Calculated properties

| compound | space group | functional | net magnetic moment [μB per atom] |
|---|---|---|---|
| rhombohedral La6RhO12 | R-3, no. 148 | DFT (r2SCAN) | 0.16 |
| tetragonal Ti2CrAl | P4/mmm, no. 123 | DFT (r2SCAN) | 0.00 |